NaSrYCl6 (P-31c) was studied in r2SCAN+rVV10, where its Y–Cl nearest-neighbor distance equals 2.64 Å, its Na–Cl nearest-neighbor distance equals 2.84 Å and its Sr–Cl nearest-neighbor distance equals 2.88 Å. Within r2SCAN, ScCu2Al2 (I4/mmm) is found to have a nearest-neighbour spacing d(Cu–Cu) of 2.29 Å, a Cu–Al nearest-neighbor distance of 2.43 Å and a Sc–Cu nearest-neighbor distance of 3.00 Å. LaCrMnC2 (I-4m2, tetragonal) was studied in r2SCAN, where its Cr–C nearest-neighbor distance equals 2.03 Å, its Mn–C nearest-neighbor distance equals 2.03 Å and its La–C nearest-neighbor distance equals 2.97 Å. Within r2SCAN+rVV10, VS2Br2 (C2/m, monoclinic) is found to have a nearest-neighbour spacing d(S–S) of 1.99 Å, a V–S nearest-neighbor distance of 2.40 Å and a V–Br nearest-neighbor distance of 2.61 Å. Y5Si4 (P2_1/c, monoclinic) was studied in r2SCAN, where its nearest-neighbour spacing d(Si–Si) equals 2.45 Å and its Y–Si nearest-neighbor distance equals 2.84 Å. BaSiO3 (P21/c) was studied in r2SCAN, where its Si–O nearest-neighbor distance equals 1.60 Å and its Ba–O nearest-neighbor distance equals 2.62 Å. Tl3Nd2TbTe6 (C2/m, monoclinic) was studied in r2SCAN+rVV10, where its Tb–Te nearest-neighbor distance equals 3.10 Å, its Nd–Te nearest-neighbor distance equals 3.17 Å and its Tl–Te nearest-neighbor distance equals 3.42 Å. Within r2SCAN, Y2GaSe (Cmcm, orthorhombic) is found to have a nearest-neighbour spacing d(Ga–Ga) of 2.67 Å and an Y–Se nearest-neighbor distance of 2.83 Å.